First-principles data

1. a free-standing (011) film of 5 cation layers cut from polar orthorhombic (Pmn21) HfO2, indexed on a 3.4 × 5.1 × 3.8 Å cell, with 1 × (F⁻ added on the positive face and O replaced by F on the negative face) per 43 Å² cell: r2SCAN+rVV10 (remark: not checked against measurements; it may have no barrier to the lower form; only metastable) average net cation charge from Bader analysis in cation layer 1, counted from the face with positive bound charge 2.66 e, average net cation charge from Bader analysis in cation layer 2, counted from the face with positive bound charge 2.66 e, average net cation charge from Bader analysis in cation layer 3, counted from the face with positive bound charge 2.66 e, average net cation charge from Bader analysis in cation layer 4, counted from the face with positive bound charge 2.66 e, average net cation charge from Bader analysis in cation layer 5, counted from the face with positive bound charge 2.65 e
2. m-Hf0.5Zr0.5O2 (011) slab in vacuum (P21/c, 8 cation layers), alternate-plane Hf/Zr ordering, 1×2 lateral supercell, bare surfaces: r2SCAN+rVV10 (remark: not checked against measurements) avg. cation Bader charge, cation layer no. 1 from surface, avg. of both faces 2.59 e, avg. cation Bader charge, cation layer no. 2 from surface, avg. of both faces 2.65 e, avg. cation Bader charge, cation layer no. 3 from surface, avg. of both faces 2.66 e, avg. cation Bader charge, cation layer no. 4 from surface, avg. of both faces 2.66 e
3. a free-standing (100) film of 6 cation layers cut from antipolar orthorhombic (Pbca) ZrO2, indexed on a 10.1 × 5.3 × 5.1 Å cell, with 1 × (3 O replaced by 2 N) on each face per 27 Å² cell: r2SCAN+rVV10 (remark: not checked against measurements) avg. cation Bader charge, cation layer no. 1 from surface, avg. of both faces 2.40 e, avg. cation Bader charge, cation layer no. 2 from surface, avg. of both faces 2.59 e, avg. cation Bader charge, cation layer no. 3 from surface, avg. of both faces 2.68 e